DFT results

Compound; Symmetry; Method; Atomic volume [Å^3/atom]
monoclinic YMoAs3 (yttrium molybdenum arsenide); P21/m, monoclinic; MACE-MPA-0 (machine-learned potential); 30.3